crystal	case	method	remark	log10 of an upper bound on the high-pressure rate constant in s⁻¹ (200 °C)	log10 of an upper bound on the high-pressure rate constant in s⁻¹ (300 °C)	log10 of an upper bound on the high-pressure rate constant in s⁻¹ (400 °C)
gas-phase reaction Fe(C4H6)(CO)3 → Fe(CO)3 + butadiene	C4H6: butadiene	a collision-limit estimate on r2SCAN-D4//PBE0-D3(BJ)	not checked against measurements	-7.3	-2.3	1.2